Simulation summary

- nickel chromite [Ima2, No. 46]: r2SCAN+U and HSE06 high-frequency relative permittivity 4.68, ε_ion 4.70, n 2.16, birefringence Δn 0.042, reflectivity below the band gap 0.135, electronic polarizability αe 9.50 Å³ per formula unit
- bismuth ruthenate pyrochlore: DFT (r2SCAN) size of the spin moment per ruthenium atom with spin-orbit interaction included 0.91 Bohr magnetons
- Cd₃BeTe₄ [I4̄2m, No. 121], holes in the valence band: r2SCAN + spin-orbit coupling (PF/τ)_max (300 K) 5.9 ×10¹⁰ W/(m K² s), (PF/τ)_max (600 K) 17 ×10¹⁰ W/(m K² s), (PF/τ)_max (900 K) 31 ×10¹⁰ W/(m K² s)
- BeGeAsP [I2₁2₁2₁, No. 24]: DFT (r2SCAN) rate of change of band-gap energy with temperature at 300 K -0.26 meV/K, zero-point renormalisation (ZPR) of Eg -60 meV, band-gap renormalisation ΔEg at T = 300 K -109 meV, band gap shift ΔEg at 300 K relative to 0 K -49 meV, mean ε∞ 10.30